Computed values

Sr3Ga2Si2 (Immm, orthorhombic), (0 0 1)-oriented surface; r2SCAN; surface energy: 0.44 J/m2
MgHgSi2P4 (I-4, tetragonal), (1 0 1)-oriented surface; r2SCAN+rVV10; surface energy: 0.99 J/m2
Mg3HgSe4 (P-43m, cubic), (3 1 0)-oriented surface; r2SCAN+rVV10 (remark: perhaps lowered by a distortion); surface energy: 0.64 J/m2
Cu9Al27As18TeSe17 (Pmm2, orthorhombic), (1 1 1)-oriented surface; r2SCAN (remark: may be polar); surface energy: 0.85 J/m2
Pb2AuI7 (P-1, triclinic), (1 0 1)-oriented surface; r2SCAN+rVV10; surface energy: 0.23 J/m2
Ag3SnTe3 (R-3, rhombohedral), (2-1-13)-oriented surface; r2SCAN+rVV10; surface energy: 0.38 J/m2
Ga3AsTeSe2 (Cm, monoclinic), (1 1 0)-oriented surface; r2SCAN+rVV10; surface energy: 0.51 J/m2
Fe8Al3 (R-3m), (10-17) surface; r2SCAN; surface energy: 2.20 J/m2
In7AlSe20 (Cm, monoclinic), (1 0 0)-oriented surface; r2SCAN+rVV10; surface energy: 0.19 J/m2
Zr3AlC (Cmcm, orthorhombic), (1 3 0)-oriented surface; r2SCAN; surface energy: 1.86 J/m2
NbWMo (Fmm2), (115) surface; r2SCAN; surface energy: 3.17 J/m2
Cs4SrH6 (R-3c, rhombohedral), (21-31)-oriented surface; r2SCAN; surface energy: 0.22 J/m2
ScAl7N8 (Cm, monoclinic), (0 0 1)-oriented surface; r2SCAN; surface energy: 2.05 J/m2
BiGa15Te8Se32 (I-4), (100) surface; r2SCAN; surface energy: 0.23 J/m2
Ta3V7Si6 (P-62m, hexagonal), (10-12)-oriented surface; r2SCAN; surface energy: 2.41 J/m2
Cu8In7RhSe8S8 (C2, monoclinic), (0 4 1)-oriented surface; r2SCAN; surface energy: 0.49 J/m2